Simulation summary

According to r2SCAN+SOC, Ba4TiRu3O12 [R-3m, No. 166] has a maximum site-projected spin moment of 1.133 Bohr magnetons and a maximum absolute site-resolved orbital moment m_orb of 0.032 Bohr magnetons. At the GGA-PBEsol level, In3BP4 [Imm2, No. 44] ((001) in-plane biaxial strain of +2.4%) shows an electronic density of states near the Fermi level (within about 0.2 eV) of 0.076 states/eV per atom, an elastic strain energy of 5.165 meV/atom and an average in-plane normal stress (+ tensile, − compressive) of 1.658 GPa.